Simulation summary

compound  system  method  remark  result
amorphous InGaZnO4 (cooled at 3 K/ps)  O atom (bonded to 1 In, 1 Ga and 1 Zn at 1.83 to 2.21 Å), defect-free, quenched sample 7  r²SCAN with semicore states  such values missed their lab check; a learned potential made the glass  ¹⁷O quadrupolar coupling constant C_Q 3.32 MHz
amorphous InGaZnO_x (In/Ga/Zn molar ratio 2/1/1)  O atom (bonded to 1 In, 1 Ga and 1 Zn at 1.87 to 2.10 Å), no defects, quench #4  r²SCAN  such values missed their lab check; a learned potential made the glass  ¹⁷O quadrupolar coupling constant C_Q 3.64 MHz; quadrupole asymmetry parameter η 0.21
amorphous InGaZnO_x (In/Ga/Zn molar ratio 1/3/2)  O atom (bonded to 2 Ga and 1 Zn at 1.83 to 2.17 Å), no defects, quench #2  HSE06 on r²SCAN geometries  such values missed their lab check; a learned potential made the glass  ¹⁷O quadrupolar coupling constant C_Q 4.26 MHz
amorphous oxide of In and Zn in the atomic ratio 1:1  O atom (bonded to 4 In; 3.59 Å from the defect) at interstitial H (charge -1; as H on metal; nearest metals Zn at 1.7 Å, In at 1.8 Å, Zn at 2.7 Å, Zn at 2.8 Å and Zn at 2.8 Å)  HSE06 on r²SCAN geometries  such values missed their lab check; a learned potential made the glass; usually not the lowest form at this charge  ¹⁷O quadrupolar coupling constant C_Q 2.66 MHz
amorphous InGaZnO_x (In/Ga/Zn molar ratio 2/2/1)  O atom (bonded to 2 Ga and 1 Zn; to 2 Ga and 2 Zn without the defect; 1.62 Å from the defect) at interstitial H (charge -1; as a hydroxyl; nearest metals Zn at 2.3 Å, Zn at 2.4 Å, Ga at 2.7 Å, Zn at 2.7 Å and Ga at 2.7 Å)  LAK on r²SCAN geometries  such values missed their lab check; a learned potential made the glass; the structure isn't a minimum in HSE06; metals trap two of the electrons, and in HSE06 such forms are almost never as stable as charge +1; the sign means little, as η is near 1  ¹⁷O quadrupolar coupling constant C_Q -3.45 MHz
amorphous oxide of In and Ga in the atomic ratio 2:1  O atom (bonded to 1 In and 2 Ga at 1.87 to 2.17 Å), no defects, quench #2  LAK on r²SCAN geometries  such values missed their lab check; a learned potential made the glass; the sign means little, as η is near 1  ¹⁷O quadrupolar coupling constant C_Q -4.26 MHz
amorphous In-Zn oxide (In:Zn = 2:1)  O atom (bonded to 3 In at 2.05 to 2.13 Å), defect-free, quenched sample 1  HSE06 on r²SCAN geometries  such values missed their lab check; a learned potential made the glass  ¹⁷O quadrupolar coupling constant C_Q 5.84 MHz
amorphous InGaZnO_x (In/Ga/Zn molar ratio 1/1/2)  O atom (bonded to 2 In and 1 Zn; 3.27 Å from the defect) at an O vacancy (charge 0; the missing O was bonded to 1 In, 1 Ga and 2 Zn; nearest metals Zn at 1.6 Å, Zn at 1.7 Å, In at 2.1 Å, Ga at 2.9 Å and Ga at 3.7 Å)  HSE06 on r²SCAN geometries  such values missed their lab check; a learned potential made the glass; includes a lasting rearrangement of the glass  ¹⁷O quadrupolar coupling constant C_Q 6.99 MHz